Within PBEsol, tetragonal (P42/nmc) Hf0.5Zr0.5O2 with Ca on 3.12% of the cation sites and compensating vacancies on 1.56% of the O sites (clamped to the polar phase's (111) plane at 0% biaxial strain, in its own lowest orientation, one quasi-random Zr16Hf15CaO63 cell) (remark: not checked against measurements) is found to have a calculated band gap (counting any defect levels) of 4.03 eV.
Within r2SCAN+rVV10, the 180-degree domain wall lying in (010) in ferroelectric Pca21 ZrO2 (with the tetragonal pattern reversed and the polar layers in register, which is locally Pbca) (remark: not checked against measurements) is found to have a calculated band gap (of a single domain, on the supercell's k-mesh) of 4.41 eV, a calculated band gap (with the walls, on the supercell's k-mesh) of 4.35 eV, a valence band edge relative to a single domain's of -0.01 eV and a conduction band edge relative to a single domain's of -0.06 eV.
anatase TiO2 with 2 Ga for Ti and 1 Mo for Ti in 16 formula units (lowest arrangement found, stress-free, space group P-4m2) was studied in HSE06 on r2SCAN+rVV10 geometries (remark: not checked against measurements), where its calculated band gap equals 3.79 eV.
Within DD-PBE0 on r2SCAN+rVV10 geometries, rutile TiO2 with 1 Zr for Ti in 8 formula units ((110) film clamped to the lattice of IrO2, space group P1) (remark: not checked against measurements; for one orientation of the dopants) is found to have a calculated band gap of 3.30 eV.
Al,Y-codoped t-ZrO2 (P42/nmc) with 6.25% Al and 6.25% Y on the cation sublattice and 3.12% of O sites vacant for charge compensation (cell and ions relaxed to zero stress, single Zr28Al2Y2O62 SQS cell) was studied in PBEsol (remark: not checked against measurements), where its calculated band gap (counting any defect levels) equals 3.90 eV.
Within HSE06 on r2SCAN+rVV10 geometries, In-substituted wurtzite AlN (33.3% cation-site substitution) ((0001) film, biaxial strain ε = -1%, one Al32In16N48 quasirandom cell, lowest-lying unconstrained +P to −P path found, 48 f.u.) is found to have a calculated band gap (at the transition state) of 2.90 eV.
Ga-substituted wurtzite Al0.75Sc0.25N (16.7% cation-site substitution) (cell and ions relaxed to zero stress, single Al28Sc12Ga8N48 SQS cell) was studied in HSE06 (remark: this method missed its lab check), where its calculated band gap (counting any defect levels) equals 4.78 eV.
polar orthorhombic (Pca21) ZrO2 with Co on 6.25% of the cation sites and compensating vacancies on 3.12% of the O sites (stress-free, one quasi-random Zr30Co2O62 cell) was studied in r2SCAN (remark: not checked against measurements), where its calculated band gap (counting any defect levels) equals 2.09 eV.
Within r2SCAN+rVV10, polar orthorhombic (Pca21) ZrO2 with Y on 6.25% of the cation sites and Ta on 6.25% of the cation sites (clamped to the polar phase's (001) plane at +2% biaxial strain, in its own lowest orientation, one quasi-random Zr28Y2Ta2O64 cell) (remark: not checked against measurements) is found to have a calculated band gap (counting any defect levels) of 4.17 eV.
Zn-doped polar orthorhombic ZrO2 (Pca2₁) with Zn on 6.25% of cation sites and charge-compensating vacancies on 3.12% of O sites (cell and ions relaxed to zero stress, single Zr30Zn2O62 SQS cell) was studied in HSE06 (remark: not checked against measurements), where its calculated band gap (counting any defect levels) equals 5.20 eV.
Within PBEsol, monoclinic P21/c Hf0.5Zr0.5O2 with 6.25% cation-site Gd doping and 1.56% of O sites vacant for charge compensation (coherent with the (001) plane of the polar phase at -2% biaxial strain, in its own most stable orientation, one SQS supercell (Hf15Zr15Gd2O63)) (remark: not checked against measurements; 4f levels left out) is found to have a calculated band gap (counting any defect levels) of 3.73 eV.
Ge-doped monoclinic Hf0.5Zr0.5O2 (P21/c) with 6.25% of cation sites substituted (coherent with the (001) plane of the polar phase at +1% biaxial strain, in its own most stable orientation, one SQS supercell (Hf15Zr15Ge2O64)) was studied in HSE06 on r2SCAN+rVV10 geometries (remark: not checked against measurements), where its calculated band gap (counting any defect levels) equals 5.35 eV.
(Y, Ta) co-doped monoclinic ZrO2 (P21/c) with 12.5% Y and 12.5% Ta on the cation sites (cell and ions relaxed to zero stress, single Zr24Y4Ta4O64 SQS cell) was studied in LDA (remark: not checked against measurements), where its calculated band gap (counting any defect levels) equals 3.37 eV.
AlN:Mg,Ti (25 and 25 cat%, respectively), layered hexagonal structure with the layers fixed flat (cell and ions relaxed to zero stress, single Al24Mg12Ti12N48 SQS cell) was studied in HSE06 on r2SCAN+rVV10 geometries (remark: this method missed its lab check), where its calculated band gap (counting any defect levels) equals 1.76 eV.
a bilayer van der Waals heterostructure of SnS2 on GaSe in the antiparallel AbbA CbA configuration (stacking written from the bottom layer up, anion sites capitalized, lattice mismatch fully accommodated by strain) was studied in HSE06 on r2SCAN+rVV10 geometries (remark: not checked against measurements), where its calculated band gap equals 1.32 eV.
the antipolar Pbca phase of HfO2 with 75% Zr substitution on the cation sublattice (cell and ions relaxed to zero stress, single Zr24Hf8O64 SQS cell) was studied in r2SCAN, where its calculated band gap (counting any defect levels) equals 4.40 eV.